Calculated properties

- Pb₃S₂Te₃Zn₂(010) surface [Cm], 4.1 Å slab: r²SCAN surface formation energy 0.21 J m-2
- MgYPt2 [P4/mmm]: TM (remark: doubtful) average vF 7.146 10⁵ m/s
- SnTe₃(100) surface [P4/nmm], 4.4 Å slab: PBEsol surface formation energy 0.34 J m-2
- KNbO₃ (potassium niobium oxide) [Amm2], Cs_{K}, sublattice concentration 1/6: AM05 (remark: doubtful: it includes the strain energy of another functional's geometry) substitution energy E_sub 1.06 eV
- NbRh [Pmma], Ag substituting for Nb (site 1 of 2), 1 in 12: HSE06 near-Fermi-level density of states (DOS, window half-width ≈ 0.4 eV) 0.649 states/eV per atom
- ScZrRuIr [F-43m], (110) surface, 11.4 Å film: r²SCAN near-Fermi-level density of states (DOS, window half-width ≈ 0.2 eV) 0.683 states/eV per atom
- Al₂CuRu(110) surface [Fm3̄m], 10.5 Å slab: HSE06 near-Fermi-level density of states (DOS, window half-width ≈ 0.2 eV) 0.317 states/eV per atom
- Li2ZnGeSe4 [Pc], Ni substituting for Li (site 1 of 2), 1 in 8: PBEsol substitution energy E_sub 2.51 eV
- Ti2ZrMoTe8 [P2/m]: r²SCAN+rVV10 (remark: not the ground state) net spin moment 0.20 μB/atom
- AlGa₆InN₈ [F4̄3m]: MGGAC theoretical widest DOS gap near the Fermi level EF 2.154 eV, theoretical energy of the lowest unoccupied state relative to the highest occupied state 2.154 eV
- CuIr [Fddd]: PET-OMat-S (machine-learned potential) C44 123.6 GPa, Poisson's ratio (Voigt–Reuss–Hill average) 0.338, polycrystalline P-wave velocity 4.652 km s⁻¹, aggregate shear-wave velocity VS 2.300 km s⁻¹, Debye characteristic temperature from elastic data 324.5 K
- CrRh₃(112̄0) surface [P6̄m2], 4.0 Å slab: r²SCAN workfunction 4.39 eV